Q: What does HISS give for an In dangling bond (backed by two As and one O) with added H near the interface of HfO2 on In-terminated InAs(001) (0.2 Å into the InAs from interface 1, the upper cation-terminated (001) face of InAs against HfO2) (remark: one site in one model; shallow levels aren't counted; a lower structure may be missing)?
A: The lowest-energy charge state over the entire InAs bandgap is 0.00 e.

Q: What does RPBE//rev-vdW-DF2 give for SiH$_{4}$(ads) on C54-TiSi$_{2}$(111) (Si-term., 10.3 Cl/nm² preadsorbed) (supercell area of 1.36 nm²) (remark: the same calculation in rev-vdW-DF2 missed its lab check on clean surfaces; the surface itself rearranges; the layer rearranges into a lower form than its reference; the layer has a lower arrangement that the search missed; may include a further rebuilding of the surface)?
A: The E$_{ad}$ (negative = bound) is 0.10 eV.

Task: estimate the r2SCAN+rVV10 result for a gain peak (mostly the symmetric C-H stretch of CH3 bonded to C) in the infrared difference spectrum (after less before, reacting groups only, field normal to the surface, 20 cm-1 line width) of the step O-H* + ZnEt2 → O-ZnEt* + C2H6 on hydroxyl-terminated monoclinic HfO$_{2}$($\bar{1}$11) with 2.3 terminal and 2.3 bridged OH per nm² (1.3 nm² surface cell) (remark: not checked against measurements; the product may have lower forms).
Answer: infrared intensity per cell of a single line as high as the gain peak 4.9 km/mol

Task: estimate the transition-state theory on optB88-vdW//r2SCAN+rVV10 result for the reaction Ge-H* + SiH2Cl2 → Ge-SiH2Cl* + HCl on Si0.5Ge0.5(100)-(2×1), with one H on each dimer atom (1.22 nm² cell, gas at 10 Pa) (remark: r2SCAN+rVV10 missed its lab check on sticking probabilities; one random arrangement of the alloy; with estimated vibrations).
Answer: log10 of the forward rate constant from the adsorbed state (s⁻¹) at 250 °C -2.5

Task: estimate the LC-ωPBE-D3(BJ)/SMD//B3LYP-D4 result for the aqueous cleavage of the Ge-N bond of Ge(OH)3-NHGeH3 (a cluster model of germanium oxynitride) by acid hydrolysis with H3O⁺ (plus 3 explicit H2O, etchant conc. 1 M, proceeding associatively) (remark: this method missed its lab check; in ωB97M-V/SMD it lies below a neighboring minimum, so is no barrier from that side).
Answer: Gibbs energy ΔG of transition state 2 (transfer of hydrogen) relative to the infinitely separated reactants at 25 °C 2.2 kJ/mol

Q: What does r2SCAN-D4//PBE0-D3(BJ) give for the gas-phase reaction [Mg(NHtBu)2]2 → 2 Mg(NHtBu)2 (remark: not checked against measurements)?
A: The dissociation enthalpy at 298 K is 258.3 kJ/mol.

Q: What does r2SCAN give for polar Pca2₁ Hf$_{0.5}$Zr$_{0.5}$O$_{2}$ containing Sc on 6.25% of cation sites together with compensating O-site vacancies on 1.56% of O sites ((111) thin film under 0% epitaxial strain, equal biaxial, one Hf$_{15}$Zr$_{15}$Sc$_{2}$O$_{63}$ SQS supercell, single-domain, Cartesian 1 along the longest lattice vector of the polar cell, 3 along +P with fluorite as the zero of polarization) (remark: not checked against measurements)?
A: The stiffness tensor element c$_{44}$ is 84 GPa, the stiffness tensor element c$_{55}$ is 81 GPa and the stiffness tensor element c$_{66}$ is 118 GPa.

Q: What does r2SCAN+rVV10 give for TiO$_{2}$ in the rutile structure ((111) epilayer, biaxial strain +3%, SG Cc) (remark: not checked against measurements)?
A: The ΔE$_{strain}$ relative to the unstrained structure is 62.1 meV per formula unit and the average in-plane stress σ$_{avg}$ (> 0 for tension) is 9.4 GPa.

Task: estimate the r2SCAN on r2SCAN+rVV10 geometries result for P in place of N at the 180° domain wall on (10-10) in wurtzite AlN (the zigzag inversion boundary IDB*, charge 0, one defect per 93 Å² of wall, wall moving held flat) (remark: not checked against measurements).
Answer: E$_{a}$ for the wall step through the defect, easier direction 3.306 eV, E$_{b}$ (wall step through the defect, harder direction) 3.334 eV, overall DW propagation barrier across the defect site (easier direction) 3.446 eV, overall DW propagation barrier across the defect site (harder direction) 3.477 eV and domain-wall propagation barrier in the absence of the defect, at equal wall area 3.110 eV

Task: estimate the rev-vdW-DF2 on r2SCAN+rVV10 geometries result for the reaction Ge-S + HF → Ge-F + H-S of one molecule with one Ge-S bond in GeS$_{2}$ glass (at a typical Ge–S–Ge linkage of 82°, breaking bond 2.26 Å, target Ge bonded to 4 S, leaving S to 2 Ge) (remark: barely checked against measurements; a learned potential made the glass; probably about 0.2 eV too low, to judge by coupled cluster on molecules).
Answer: energy of the activated complex relative to the free gas and the bare glass 0.95 eV and E$_{act}$ with respect to the molecule's most favorable state next to the bond 0.89 eV

Q: What does a mean-field microkinetic model on rev-vdW-DF2 (worse than guessing on published processes) give for thermal ALD of Mo on Mo(110) from Mo(CH2CHCH2)Cp(CO)2, then O2, then CH3OH (doses: 10 Pa for 2 s then 100 Pa for 10 s then 100 Pa for 10 s, with 5 s purges) (remark: this model missed its lab check; the precursor already loosens a ligand as it lands; the model has no sink for the precursor's carbon, so any that stays limits growth; saturation is unsure, as dense layers rebuild the surface; rests on which adsorbates are assumed to crowd each other; the precursor may go on decomposing, so the real window may end far lower; the film may be impure)?
A: The T$_{low}$ of the atomic layer deposition window, scanned from 50 to 400 °C is 125 °C.

Task: estimate the optB88-vdW//rev-vdW-DF2 result for CN* on Si-terminated tetragonal WSi$_{2}$(112) (supercell area of 1.24 nm²) (remark: not checked against measurements; the surface itself rearranges; may be far too high, as forms that rebuild the surface were set aside).
Answer: average formation energy ΔE$_{form}$ per adsorbed species at 11.3 adsorbates/nm², with gaseous CH$_{4}$, NH$_{3}$ and H$_{2}$ as references 2.56 eV and average formation energy ΔE$_{form}$ per adsorbed species at 12.9 adsorbates/nm², with gaseous CH$_{4}$, NH$_{3}$ and H$_{2}$ as references 2.58 eV

Q: What does LDA give for P21/c HfO$_{2}$ with 6.25% of the cations replaced by Te (stress-free, Hf$_{30}$Te$_{2}$O$_{64}$ SQS supercell, one configuration) (remark: not checked against measurements)?
A: The mean optical dielectric constant is 5.13.

Q: What does ωB97M-V//PBE0-D3(BJ) give for the gas-phase reaction Ni(EtCp)2 → NiH(EtCp) + cyclo[C(CHCH3)CHCHCHCH] (remark: not checked against measurements)?
A: The ΔH_298K of reaction is 263.1 kJ/mol.

Q: What does LAK on r2SCAN geometries give for an O atom (bonded to 4 In; 3.49 Å from the defect) at an O vacancy (charge +2; the missing O was bonded to 3 In and 1 Zn; nearest metals In at 2.4 Å, In at 2.5 Å, Zn at 2.7 Å, In at 2.9 Å and Zn at 3.1 Å) in In-Ga-Zn oxide (amorphous, 5:1:6 metal atomic ratio) (remark: such values missed their lab check; a learned potential made the glass)?
A: The ¹⁷O quadrupolar coupling constant C_Q is 2.21 MHz.

Task: estimate the PBEsol + SOC + Landauer transport result for the fcc Au(111) / bcc Mo(110) junction (listed from the bottom up, matched at 14:15 surface cells, strained by up to 1%, close-packed rows parallel) (remark: the same calculation in r2SCAN missed its lab check; an idealized interface).
Answer: area-normalized resistance 1.79 fΩ m², electron reflection coefficient R (mean), bottom Au side incidence 57.8 %, mean electron reflectance for downward incidence from the upper Mo 70.0 % and area-normalized Landauer conductance 0.3566 ×10¹⁵ S/m²

Task: estimate the RPBE result for the bcc Mo(110) / D019 Al3Y(0001) junction (bottom layer named first, 20:4 surface-cell coincidence, residual strain ≤ 2.4%, close-packed rows at 24° to those of the preceding crystal) (remark: the same calculation in r2SCAN missed its lab check; an idealized interface).
Answer: work of adhesion between lower Mo and upper Al$_{3}$Y 2.80 J/m^2

Q: What does PBEsol give for wurtzite ZnO with 4.17% of the anions replaced by Se (Zn$_{48}$O$_{46}$Se$_{2}$ supercell, cell shape and volume relaxed to zero stress) (remark: not checked against measurements)?
A: The ε$_{⊥}$(0) relative to c at fixed strain is 10.41 and the κ$_{33}$ (static, fixed strain) is 11.52.

Q: What does a mean-field microkinetic model on RPBE//rev-vdW-DF2 (worse than guessing on published processes) give for thermal ALD of NiSi on Ni/Si-terminated NiSi(111) from Ni(CO)4, then SiHCl3, then H2 (doses: 10 Pa for 2 s then 100 Pa for 10 s then 100 Pa for 10 s, with 5 s purges) (remark: this model missed its lab check; growth from the precursor alone may be false; the model has no sink for the precursor's carbon, so any that stays limits growth; no growth of NiSi; that may be false, as this functional puts deposition too far uphill)?
A: The net growth per cycle (GPC) of Ni at 100 °C is 0.00 atoms/nm², the net growth per cycle (GPC) of Si at 100 °C is 0.00 atoms/nm², the net growth per cycle (GPC) of Ni at 200 °C is 0.00 atoms/nm², the net growth per cycle (GPC) of Si at 200 °C is 0.00 atoms/nm², the net growth per cycle (GPC) of Ni at 300 °C is 0.00 atoms/nm² and the net growth per cycle (GPC) of Si at 300 °C is 0.00 atoms/nm².

Q: What does PBE0-D3(BJ)/SMD//B3LYP-D4 give for the aqueous cleavage of the Si-N bond of Si(NHSiH3)(OH)2-NHSiH3 (a cluster model of silicon nitride) by HF2⁻ (3 further explicit waters, etchant at 1 mol/L, associative path) (remark: this method missed its lab check; ωB97M-V's Si-N barriers are far below those from measured etch rates)?
A: The free energy of activation ΔG$_{act}$ (25 °C, max. rise from reactants or any prior minimum) is 58.8 kJ/mol and the log10 k (Eyring, per bond, k in s⁻¹, 25 °C, 1 M etchant) is 2.5.

Task: estimate the PBEsol result for the tetragonal (P42/nmc) phase of Hf$_{0.5}$Zr$_{0.5}$O$_{2}$ doped with Ga on 12.5% of cation sites, with 3.12% of the O sites vacant for charge compensation (stress-free, Hf$_{14}$Zr$_{14}$Ga$_{4}$O$_{62}$ SQS supercell, one configuration) (remark: the same calculation in r2SCAN+rVV10 missed its lab check; the tetragonal cell is distorted, and is tetragonal only on average).
Answer: total energy relative to the ferroelectric orthorhombic phase (Pca21) -31.7 meV per formula unit

Q: What does r2SCAN+rVV10 give for non-polar orthorhombic (Pbcn) Hf0.5Zr0.5O2 with Te on 3.12% of the cation sites (stress-free, one quasi-random Zr16Hf15TeO64 cell) (remark: not checked against measurements)?
A: The total energy relative to the ferroelectric orthorhombic phase (Pca21) is 91.3 meV per formula unit.

Q: What does r2SCAN ΔSCF on r2SCAN+rVV10 geometries give for a C atom (in C8H20HfO4; bonded to 3 H and C; C-C 1.51 Å) of reacted Hf(OEt)4 (split into C6H15HfO3 (on O) and C2H5O (on Si)) on a-SiO$_{2}$ (4.1 OH/nm²) (coverage 0.34 × 10¹⁴ cm⁻²) (remark: its lab check passed, but had no case like this; one small patch, and a learned potential made the glass; the surface is metastable, as it has a lower form; other products may be lower)?
A: The E$_{B}$(C 1s) (adsorbate-free surface E$_{vac}$ = 0, calibrated to one experimental line) is 290.76 eV.

Q: What does harmonic transition-state theory on RPBE//rev-vdW-DF2 give for the reaction O2* → 2 O* on Ru(0001) precovered with 1.3 dmbd per nm² (1.59 nm² cell, dmbd: 2,3-dimethylbutadiene) (remark: any barrier to entering the layer is left out)?
A: The common logarithm of the reaction probability per surface collision from the gas phase at 300 °C, layer blocking not included is 0.0.